DFT results

| Compound | Symmetry | System | Method | Density of electronic states g(E) within roughly 0.2 eV on either side of the Fermi level [states/eV per atom] |
|---|---|---|---|---|
| Rh2Ge | P-62m | on the lattice of Pd2Ge | HISS | 0.725 |